1. tristrontium diphosphide in I-42d, #122, T/K = 300: r2SCAN+rVV10 lattice thermal conductivity within one 100 nm grain (a) 1.0 W/(m K), lattice thermal conductivity within one 100 nm grain (b) 1.0 W/(m K), lattice thermal conductivity within one 100 nm grain (c) 0.99 W/(m K)